Simulation summary

[r2SCAN+rVV10] bare, unpassivated amorphous HfO2, O atom (bonded to H and C, and to Hf of the surface; donating an H bond to O) of intact adsorbed EtOH, adsorbate coverage of 0.84 per nm² (remark: one small patch, and a learned potential made the glass; at best metastable, as a reacted form is lower): d_O-H = 1.08 Å, d_O-C = 1.45 Å, length of the O-Hf bond to the substrate = 2.14 Å, donated H-bond length (H···O) = 1.38 Å, z coordinate relative to the highest non-hydrogen atom of the slab without adsorbate = 0.1 Å